Computed values

[revTPSS] CrV2Si6 (C222): density of states within about 0.2 eV of the Fermi level = 0.571 states/eV per atom
[WC] RhCr (Pmma): density of states within about 0.2 eV of the Fermi level = 1.021 states/eV per atom, mean Fermi velocity = 3.452 10⁵ m/s
[WC] Co3RuW2 (R-3m): density of states within about 0.2 eV of the Fermi level = 1.489 states/eV per atom, spin polarisation near the Fermi level = -22.26 %, largest spin moment on one atom = 0.737 μB
[DFT-r2SCAN] Zn5Mg (P-62m): density of states within about 0.2 eV of the Fermi level = 0.278 states/eV per atom
[DFT-HSE06] ordered AgSbSe0.5S2.5 (Cm), at p = 3 GPa: density of states within about 0.2 eV of the Fermi level = 0.405 states/eV per atom
[DFT-r2SCAN] CuNa2NiO4 (P2/m) (remark: doubtful: two programs disagree under PBEsol): density of states within about 0.2 eV of the Fermi level = 0.285 states/eV per atom, spin polarisation near the Fermi level = -3.20 %, largest spin moment on one atom = 0.902 μB
[DFT-PBEsol] WNi7 (Fm-3m): density of states within about 0.2 eV of the Fermi level = 1.055 states/eV per atom, spin polarisation near the Fermi level = -28.29 %, largest spin moment on one atom = 0.591 μB
[DFT-PBEsol] Ni2RhW (P4/mmm): density of states within about 0.2 eV of the Fermi level = 1.353 states/eV per atom, mean Fermi velocity = 2.150 10⁵ m/s, shear modulus (Hill average) = 91.35 GPa, Young's modulus (Hill average) = 247.4 GPa, elastic constant C11 = 411.7 GPa, elastic constant C12 = 223.4 GPa
[TPSS] MoV4Ti (F-43m) (remark: doubtful: the average over energy may be far from the value at the Fermi level itself, and can even change the other way): density of states within about 0.2 eV of the Fermi level = 1.636 states/eV per atom
[r2SCAN+D3(BJ)-ATM] ordered ScSe0.2Te0.8 (R-3m): density of states within about 0.2 eV of the Fermi level = 0.706 states/eV per atom
[v2-sregTM] Pt3CoY2Si4 (P-4m2): density of states within about 0.2 eV of the Fermi level = 0.425 states/eV per atom, spin polarisation near the Fermi level = 9.85 %, largest spin moment on one atom = 0.935 μB
[DFT (LDA)] Mn5Ta4Ti (P4/mmm): density of states within about 0.2 eV of the Fermi level = 0.623 states/eV per atom
[DFT (LDA)] CoSc2Mg2 (I4/mmm), at p = 4 GPa: density of states within about 0.2 eV of the Fermi level = 0.657 states/eV per atom, spin polarisation near the Fermi level = -2.04 %, largest spin moment on one atom = 0.372 μB
[DFT-r2SCAN] Lu3C2 (P-3m1), in the Sc3C2 lattice: density of states within about 0.2 eV of the Fermi level = 0.597 states/eV per atom, shear modulus (Hill average) = 45.68 GPa, Young's modulus (Hill average) = 120.2 GPa, elastic constant C11 = 244.6 GPa, elastic constant C12 = 87.00 GPa, elastic constant C13 = 48.73 GPa
[M11-L] Ti3Pt (Pm-3n), +2.25% shear strain between [110] and [001]: density of states within about 0.2 eV of the Fermi level = 1.289 states/eV per atom
[DFT-HSE06] Sn2CoLa6 (P-62m), (0001) in-plane biaxial strain of -0.75%: density of states within about 0.2 eV of the Fermi level = 1.001 states/eV per atom, energy relative to the unstrained cell = 0.644 meV/atom, mean in-plane stress, positive in tension = -0.503 GPa